Calculations on the reaction Hf(OtBu)4 → C16H35HfO4* + H* (by C-H scission, on the surface's metal atoms; Hf(OtBu)4 = tetrakis(tert-butoxo)hafnium) on O-precovered Ru(0001) (θ = 0.25 ML, hcp hollows, 2×2 structure) (1.76 nm² cell) with RPBE//r2SCAN+rVV10 (remark: r2SCAN+rVV10 missed its lab check on barriers; includes a rearrangement of the surface) yield a transition-state energy relative to the adsorbed state of 0.58 eV. With transition-state theory on optB88-vdW//r2SCAN+rVV10, we obtain for the reaction [C6H5O3P]H* + MoO2Cl2 → [C6H5O3P]MoO2Cl* + HCl at a full inhibitor layer of phenylphosphonic acid (bound by PhPO3H2 + OH* → PC6H6O3* + H2O; 3.4 per nm²), less one molecule per cell, on a-SiO2 (4.1 OH/nm²) (1.45 nm² cell, gas at 10 Pa) (remark: not checked against measurements; one patch of a glass that a learned potential made; the slab has a lower form; with estimated vibrations) an activation energy of the reaction from the adsorbed state, from the local Arrhenius slope at 400 °C of 0.98 eV, a log10 of the first-order rate constant for reaction of the adsorbed species, in s⁻¹, at 400 °C of 5.9 and a log10 of the fraction of impinging molecules that react at 400 °C of -1.8. With HSE06-D3(BJ)//r2SCAN+rVV10, we obtain for the reaction [C2H6N]* + Ru(tmm)(CO)3 → [C2H6N]Ru(tmm)(CO)2* + CO (Ru(tmm)(CO)3 = tricarbonyl(trimethylenemethane)ruthenium) at a full inhibitor layer of (dimethylamino)trimethylsilane (bound by SiMe3(NMe2) → SiC3H9* + C2H6N*; 0.8 per nm²) on pristine amorphous HfO2 (1.19 nm² cell) (remark: not checked against measurements; one patch of a glass that a learned potential made) a final-state energy with products adsorbed, relative to reactants at infinite separation of 0.34 eV and a ΔE_r for non-interacting reactants going to non-interacting products of 0.77 eV. Calculations on the reaction HfCp(NMe2)3 → C11H22HfN3* + H* (by C-H scission; HfCp(NMe2)3 = (cyclopentadienyl)tris(dimethylamido)hafnium) at a full inhibitor layer of (dimethylamino)dimethyl(octyl)silane (bound by SiMe2(nOct)(NMe2) → SiC12H28N* + ½ H2; 1.3 per nm²) on bare (111) face of copper (1.48 nm² cell) with rev-vdW-DF2//r2SCAN+rVV10 (remark: not checked against measurements; a product has no bond to the surface, and might desorb; the inhibitors move aside, over an unknown barrier) yield a final-state energy with products adsorbed, relative to reactants at infinite separation of 0.56 eV. Calculations on TiI4 adsorbed on a full inhibitor layer of butanethiol (bound by BuSH → C4H9S* + ½ H2; 5.6 per nm²) on bare TiN(100) (1.78 nm² cell, gas at 10 Pa) with transition-state theory on optB88-vdW//r2SCAN+rVV10 (remark: not checked against measurements; its electronic state is in doubt; the reference layer relaxed to a lower form; with estimated vibrations) yield a log10 θ_mol,eq (fractional, non-reactive) at 400 °C of -10.1. Calculations on the reaction MoO2Cl2 → MoO2Cl2* (between the inhibitors) at a full inhibitor layer of butanethiol (bound by BuSH → C4H9S* + ½ H2; 6.1 per nm²), less one molecule per cell, on bare (110) face of tungsten (1.48 nm² cell) with optB88-vdW//r2SCAN+rVV10 (remark: not checked against measurements; the adsorbed precursor is ionized, so this holds only at about one per cell; the inhibitors move aside, over an unknown barrier; the reference layer relaxed to a lower form; the top may be a constrained point on the way into the layer) yield a transition-state energy relative to the adsorbed state of 0.27 eV.